Calculated properties

Zr6InSb [Pm-3, #200] by optPBE-vdW => average DOS within approximately ±0.4 eV of the Fermi level 1.276 states/eV per atom
ordered Sr0.5Ca0.5Ga2 [F-43m, #216], strontium-site sodium (Na_Sr), with 25% sodium by r2SCAN+rVV10 => average DOS within approximately ±0.4 eV of the Fermi level 0.419 states/eV per atom
ZnNi2Se4 [I41/amd, #141], neutral vacant zinc site (Va_Zn), periodic cell with 28 atoms by r²SCAN => average DOS within approximately ±0.4 eV of the Fermi level 0.602 states/eV per atom
A15 Nb3In, niobium-site titanium (Ti_Nb), 1/24 substitution by GGA-PBEsol => average DOS within approximately ±0.4 eV of the Fermi level 1.278 states/eV per atom
BaCu2Si [R-3m, #166], copper-site nickel (Ni_Cu), 1/16 substitution by r2SCAN+rVV10 => average DOS within approximately ±0.4 eV of the Fermi level 0.421 states/eV per atom
Hf4S4SeTe3 [P3m1, #156], hafnium-site lanthanum (La_Hf) (next to 3 S and 3 Se), 1/12 substitution by MS1 => average DOS within approximately ±0.4 eV of the Fermi level 0.220 states/eV per atom
Ca2Zn4AlGe3 [P-4m2, #115], neutral germanium-on-aluminum antisite defect (Ge_Al), periodic cell with 40 atoms by HSE06 => average DOS within approximately ±0.4 eV of the Fermi level 0.152 states/eV per atom
YCu3Al2 [Cmcm], La substituting for Y, 1 in 4 by HSE06 => average DOS within approximately ±0.4 eV of the Fermi level 0.330 states/eV per atom